First-principles data

Ni2TiGa (P63/mmc) by r2SCAN => bulk modulus B0 176 GPa
Ba₂PmPaS₆ (P2₁/c) by HSE06 (remark: 4f levels left out) => computed smallest direct gap 3.16 eV, bandgap calculated with spin–orbit coupling (SOC) 2.91 eV, computed minimum direct band gap with spin-orbit coupling 2.92 eV
LaMgAg (P6̄2m) by r2SCAN => Mg quadrupolar coupling constant CQ (absolute value) 0.966 MHz, highest Mg NQR frequency 0.276 MHz
Hf4Ir3Cu (I4/mmm) by r2SCAN (remark: metallic, and in good metals electrons carry most of the heat) => bulk-to-shear modulus ratio 3.64, longitudinal sound velocity 3.81 km s⁻¹, shear sound velocity 1.71 km s⁻¹, Debye sound velocity vD 1.93 km s⁻¹, characteristic Debye temperature Θ 222 K, minimum lattice thermal conductivity 0.60 W/m-K
VMn₅Ga₂ (I4/mmm) by r2SCAN => ratio of absorption cross-section to particle volume for a small sphere suspended in water at wavelengths of 400 to 700 nm 15 μm²/μm³, ratio of absorption cross-section to particle volume for a small sphere suspended in water at wavelengths of 700 to 1350 nm 4.6 μm²/μm³
CsRbInBr₃ (Cmmm) by HSE06 => computed smallest direct gap 1.42 eV, bandgap calculated with spin–orbit coupling (SOC) 1.02 eV
K₄Sc₃GaO₈ (R3̄m) by r2SCAN => VB1–VB2 splitting 0.00 eV
Cs2KTlF6 (C2/m) by r2SCAN => electron effective mass m* 0.89 m_e
CdBiSb (P1) by r²SCAN+rVV10 => imaginary dielectric function ε2 (interband only) at 0.5 eV 114, imaginary dielectric function ε2 (interband only) at 0.75 eV 92, imaginary dielectric function ε2 (interband only) at 1 eV 65, imaginary dielectric function ε2 (interband only) at 1.25 eV 51, imaginary dielectric function ε2 (interband only) at 1.5 eV 45, imaginary dielectric function ε2 (interband only) at 2 eV 26
Tl₂GeI₂Cl₂ (I4/mmm) by r²SCAN+rVV10 => principal component of the electric field gradient at the iodine site 21.1 ×10²¹ V/m², iodine electric field gradient (EFG) asymmetry parameter 0.00, I quadrupolar coupling constant CQ (absolute value) 351 MHz, highest I NQR frequency 105 MHz, principal component of the electric field gradient at the chlorine site 12.2 ×10²¹ V/m², chlorine electric field gradient (EFG) asymmetry parameter 0.12
V(SO₄)₂ (P1) by r²SCAN+U => formation energy -1.66 eV per atom
Pr2Cu2Cd (C2/m) by r2SCAN => atomic volume 23.4 Å³ per atom
HfZn₄ (Imma) by r2SCAN => N(EF) including spin-orbit coupling 0.41 per eV per atom, cohesive energy Ec including the spin-orbit interaction 2.56 eV per atom
Ag₂MnPuO₆ (P1̄) by r²SCAN+U => minimum Mn–O interatomic distance 1.91 Å, minimum Pu–O interatomic distance 1.93 Å, minimum Ag–O interatomic distance 2.29 Å
Ag15In4Sn (P4/mmm) by r2SCAN => average interband ε₂ between 800 and 2500 nm 27
MnAl₂Te₄ (I4̄) by r²SCAN+rVV10 => electron occupation of the 3d subshell per manganese atom 5.3, DOS-weighted average of E − E_VBM over occupied Mn 3d states -3.01 eV, electron occupation of the 3p subshell per aluminum atom 1.8, electron occupation of the 5s subshell per tellurium atom 1.7, DOS-weighted average of E − E_VBM over occupied Te 5s states -10.81 eV, electron occupation of the 5p subshell per tellurium atom 4.5
Cu2ZnF8 (P4/mcc) by r²SCAN shifted to the HSE06 gap => ordinary refractive index at 589 nm 1.76, c-axis refractive index at 589 nm 1.95
MnThI6 (P-31m) by r²SCAN+U+rVV10 => VB1–VB2 splitting in the spin channel of the VBM 0.02 eV
Zr₆CuGa₂ (P6̄2m) by r2SCAN => density of electronic states at εF 1.01 per eV per atom
CsHSO₄ (P2₁/m) by r2SCAN => VB1–VB2 splitting 0.00 eV
Sc₂WC₂ (C2/c) by r2SCAN => average interband ε₂ between 800 and 2500 nm 26
Sn4SeS5 (C2/m) by r²SCAN+rVV10 => Sn 5s PDOS at EF (states/eV/Sn atom) 0.21, Sn 5p PDOS at EF (states/eV/Sn atom) 0.087, Se 4p PDOS at EF (states/eV/Se atom) 0.24, S 3p PDOS at EF (states/eV/S atom) 0.23
Sc12Ni6Si (Im-3) by r2SCAN => density of electronic states at εF 1.17 per eV per atom
CoC₂O₄·4H₂O (P1̄) by r²SCAN+U+rVV10 => bulk modulus B0 26 GPa